Ga5Al(BO3)6 (P-1), gap: G0W0, wavelength: 265, thickness: 500 | r2SCAN with independent particles and G0W0's gap, at 265 nm | sub-direct-gap refractive index n(265 nm): 1.81 | birefringence at 265 nm (if below the direct band gap): 0.092